Calculated properties

F at the asymmetric 35.4° grain boundary (1 -4 1)/(-11 -4 5) (Σ27) in L12 Al3Sc (lowest arrangement found, 1.88 solute atoms per nm²) was studied in RPBE (remark: not checked against measurements; the solute changed the boundary's structure), where its segregation energy from its most stable site in bulk Al3Sc (negative if bound) (mean per solute atom) equals -1.87 eV.